First-principles data

ZrMnIn3 [P2/m]
functional: AM05
remark: not the ground state; doubtful: it includes the strain energy of another functional's geometry
energy of mixing from Mn2In3 and Zr2In3 in the P4/m structure: -1.763 meV/atom